Crystal & Space group & Case & Method & Remark & Result \\
\hline
Mg2CaBN3 & P63/mmc & -1.5% biaxial strain in the (0001) plane & MACE-MPA-0 (machine-learned potential) & - & energy relative to the unstrained cell 4.182 meV/atom; mean in-plane stress, positive in tension -3.179 GPa \\
full-Heusler AuBa$_{2}$Sb & - & ε$_{biax}$ = +4.5% in the (001) plane & DFT (LDA) & - & energy relative to the unstrained cell 31.04 meV/atom; mean in-plane stress, positive in tension 3.391 GPa \\
CsKBe2Br6 & Cm & +1.5% biaxial strain in the (100) plane, other dimensions held & mBEEF & - & energy relative to the unstrained cell 1.271 meV/atom; mean in-plane stress, positive in tension 0.500 GPa \\
CoLaNiP$_{2}$ & I$\bar{4}$m2, No. 119 & ε$_{biax}$ = +1% in the (001) plane & PET-OMat-S (machine-learned potential) & - & energy relative to the unstrained cell 1.037 meV/atom; mean in-plane stress, positive in tension 0.106 GPa \\
HfSe3 & P21/m & +1.5% uniaxial strain along [010] & r2SCAN+D3(BJ) & - & energy relative to the unstrained cell 2.050 meV/atom; uniaxial stress, positive in tension 1.885 GPa \\
CsC2O2 & C2/m & +2.4% uniaxial strain along [010], other dimensions held & DFT-r2SCAN & - & energy relative to the unstrained cell 1.527 meV/atom; uniaxial stress, positive in tension 1.059 GPa \\
beta-Bi$_{2}$O$_{11}$Ti$_{4}$ & - & under uniaxial strain of -1% in the [010] direction & DFT-r2SCAN & - & energy relative to the unstrained cell 0.959 meV/atom; uniaxial stress, positive in tension -2.499 GPa \\
Al$_{5}$As$_{4}$In$_{2}$P$_{3}$ & R3m, No. 160 & under uniaxial strain of -3% in the [0001] direction & GFN1-xTB (tight binding) & - & energy relative to the unstrained cell 5.858 meV/atom; uniaxial stress, positive in tension -2.664 GPa \\
ordered Hg$_{0.375}$Zn$_{0.625}$S$_{0.625}$Se$_{0.375}$ & P3m1, No. 156 & ε$_{biax}$ = -1.2% in the (0001) plane & DFT-PBEsol & - & energy relative to the unstrained cell 2.172 meV/atom; mean in-plane stress, positive in tension -1.302 GPa \\
Rb3NbSeTe3 & R3m & -2.4% biaxial strain in the (0001) plane & PET-MAD-S 1.6 (machine-learned potential) & - & energy relative to the unstrained cell 3.229 meV/atom; mean in-plane stress, positive in tension -0.502 GPa \\
AgAlSe$_{2}$ & P$\bar{4}$m2, No. 115 & ε$_{biax}$ = +0.75% in the (001) plane & r2SCAN+SOC & - & energy relative to the unstrained cell 0.556 meV/atom; mean in-plane stress, positive in tension 0.489 GPa \\
LaNbO4 & I41/a & +1.6% biaxial strain in the (001) plane & WC & - & energy relative to the unstrained cell 5.457 meV/atom; mean in-plane stress, positive in tension 3.902 GPa \\
CdZn3Se4 & P-4m2 & +0.75% biaxial strain in the (110) plane & PBEsol+U & - & energy relative to the unstrained cell 0.556 meV/atom; mean in-plane stress, positive in tension 0.515 GPa \\
Cl$_{4}$SSe$_{3}$Y$_{4}$ & Fmm2, No. 42 & under +1.5% shear between [100] and [001] & PET-MAD-S 1.6+D3(BJ) (machine-learned potential) & - & energy relative to the unstrained cell 0.127 meV/atom; shear stress 0.101 GPa \\
ordered AgInSe$_{0.5}$S$_{1.5}$ & C2, No. 5 & +1.5% (001) biaxial strain, out-of-plane dimension fixed & SevenNet-l3i5 (machine-learned potential) & - & energy relative to the unstrained cell 3.939 meV/atom; mean in-plane stress, positive in tension 1.556 GPa \\
ordered Cd$_{0.5}$Zn$_{0.5}$S & R3m, No. 160 & -2.4% strain along [0001], no Poisson relaxation & Stillinger-Weber (force field) & - & energy relative to the unstrained cell 5.997 meV/atom; uniaxial stress, positive in tension -3.769 GPa \\
Ag2Cu2TiTe4 & I-42m & +0.75% biaxial strain in the (001) plane & DFT-r2SCAN & - & energy relative to the unstrained cell 0.564 meV/atom; mean in-plane stress, positive in tension 0.444 GPa \\
M'-GdO$_{4}$Ta & - & ε$_{biax}$ = +2% in the (001) plane & PET-OMat-S (machine-learned potential) & - & energy relative to the unstrained cell 6.855 meV/atom; mean in-plane stress, positive in tension 4.044 GPa \\
zinc-blende MgSe & F-43m & +2.4% biaxial strain in the (111) plane, other dimensions held & DFT-PBEsol & - & energy relative to the unstrained cell 9.807 meV/atom; mean in-plane stress, positive in tension 2.430 GPa \\
Ba2GeSe4 & Ama2 & -0.8% biaxial strain in the (001) plane & PET-OMAD-S (machine-learned potential) & - & energy relative to the unstrained cell 0.459 meV/atom; mean in-plane stress, positive in tension -0.297 GPa \\
Ca$_{2}$InO$_{6}$Sb & C2/m, No. 12 & ε$_{biax}$ = -1.6% in the (100) plane & MACE-MPA-0 (machine-learned potential) & - & energy relative to the unstrained cell 5.807 meV/atom; mean in-plane stress, positive in tension -4.493 GPa \\
Ti7MnGe4 & C2/m & +0.8% biaxial strain in the (001) plane & PET-OMAD-S (machine-learned potential) & - & energy relative to the unstrained cell 1.936 meV/atom; mean in-plane stress, positive in tension 2.538 GPa \\
Al$_{2}$InN$_{3}$ & I$\bar{4}$m2, No. 119 & ε$_{biax}$ = +1% in the (001) plane & vdW-DF-cx & - & energy relative to the unstrained cell 1.440 meV/atom; mean in-plane stress, positive in tension 1.967 GPa \\
Ba$_{2}$FO$_{3}$Sc & P4/nmm, No. 129 & under uniaxial strain of -0.8% in the [001] direction & DFT-PBEsol & - & energy relative to the unstrained cell 0.346 meV/atom; uniaxial stress, positive in tension -0.857 GPa \\
HgSeSn & Cmme, No. 67 & +2% (001) biaxial strain, out-of-plane dimension fixed & DFT (LDA) & doubtful & energy relative to the unstrained cell 8.396 meV/atom \\
AgCu$_{2}$SbTe$_{4}$ & I$\bar{4}$2m, No. 121 & ε$_{biax}$ = -1.5% in the (110) plane & MACE-MPA-0 (machine-learned potential) & - & energy relative to the unstrained cell 2.644 meV/atom; mean in-plane stress, positive in tension -0.928 GPa \\
CsCl2 & I4/mmm & -1% uniaxial strain along [100] & optB88-vdW & - & energy relative to the unstrained cell 0.160 meV/atom; uniaxial stress, positive in tension -0.135 GPa \\
AgCuGeS$_{4}$Zn & I$\bar{4}$, No. 82 & under +2.25% shear between [110] and [001] & r2SCAN+D3(BJ) & - & energy relative to the unstrained cell 1.112 meV/atom; shear stress 0.809 GPa \\
WOCl4 & I4 & -1% biaxial strain in the (001) plane & rVV10 & - & energy relative to the unstrained cell 0.461 meV/atom; mean in-plane stress, positive in tension -0.330 GPa \\
ordered Al$_{0.5}$In$_{0.5}$P$_{0.25}$As$_{0.25}$Sb$_{0.5}$ & Cm, No. 8 & under uniaxial strain of -0.5% in the [100] direction & DFT-r2SCAN & - & energy relative to the unstrained cell 0.217 meV/atom; uniaxial stress, positive in tension -0.497 GPa \\
rutile O$_{2}$Ti & P4$_{2}$/mnm, No. 136 & under +1.8% shear between [110] and [001] & SCAN+rVV10 & - & energy relative to the unstrained cell 1.426 meV/atom; shear stress 2.378 GPa \\
AgCu$_{3}$Nb$_{6}$ & Amm2, No. 38 & -2.25% (010) biaxial strain, out-of-plane dimension fixed & PET-OMat-S (machine-learned potential) & - & energy relative to the unstrained cell 19.95 meV/atom; mean in-plane stress, positive in tension -9.060 GPa \\